Simulation summary

Ga2STe2 (No. 9) by HSE06 -> calculated band gap 2.32 eV
yttrium tungsten oxide Y6WO12 (No. 148), (11-20) in-plane biaxial strain of +3%, no out-of-plane cell relaxation by HISS+SOC -> calculated band gap 5.26 eV
strontium calcium oxide SrCaO2 (No. 166), -4.5% biaxial strain parallel to (11-20) by HSE06 -> calculated band gap 4.73 eV
InAl3P3Bi (P3m1) by HSE06 -> calculated band gap 0.33 eV
gallium monosulfide (No. 58), +2% strain applied along the [100] axis by HSE06 -> calculated band gap 2.54 eV [experimental value: unstrained GaS (hexagonal, P63/mmc): band gap 2.59 eV (indirect)]
α-SnS (Pnma), +1% biaxial strain in the (100) plane by GW (G0W0 from HSE06) (remark: doubtful: the result may owe much to the strain of another method's geometry) -> calculated band gap 1.59 eV [experimental value: unstrained SnS (Pnma): band gap 1.1 eV]
Ba2AlNbO6 (P4/mmm) by HSE12 -> calculated band gap 2.20 eV
FeP (I41md) by HSE06 -> calculated band gap 0.00 eV
SnSb2Te4 (No. 166) by N12-SX -> calculated band gap 0.50 eV
barium hafnium vanadium oxide BaHfV2O8 (No. 164) by r²SCAN+rVV10 -> calculated band gap 3.54 eV
AsOF (No. 2), under 2 GPa by HSE06+D3 -> calculated band gap 4.85 eV
In2Sb2S3Se3 (No. 160), +2% biaxial strain parallel to (0001) by DSH -> calculated band gap 1.25 eV
delafossite CuAlO2 (R-3m), +0.8% uniaxial strain along [11-20] by DD-RSH-CAM (remark: doubtful: the k-points may have missed a band edge, or a crossing of bands) -> calculated band gap 4.43 eV
tantalum molybdenum nitride Ta5MoN6 (No. 174) by HSE06 -> calculated band gap 0.00 eV
In2Al5As4P3 (No. 160) by r²SCAN -> calculated band gap 1.13 eV
CaCo2Ge2 (I4/mmm), on the lattice of BaCo2Ge2 by HSE06 -> calculated band gap 0.00 eV